DFT results

| Compound | System | Theory | Remark | ΔBE_final(Zn 2p3/2) vs. substrate peak [eV] |
|---|---|---|---|---|
| hydroxylated wurtzite ZnO(0001), with 5.6 bridging OH per nm² | surface Zn atom (bonded to 3 O, and to O of the adsorbate; 1.2 Å below the adsorbate-free surface's top heavy atom) beside the adsorbed product of the step O-Sn(OMe)3* + H2O → O-Sn(OH)(OMe)2* + MeOH (earlier: Sn(OMe)4 monomer binds at O-H and loses OMe as MeOH), coverage 0.92 per nm² | r2SCAN ΔSCF on r2SCAN+rVV10 geometries | its lab check passed, but had no case like this; the slab has an unscreened polarization field; the product may have lower forms | 0.20 |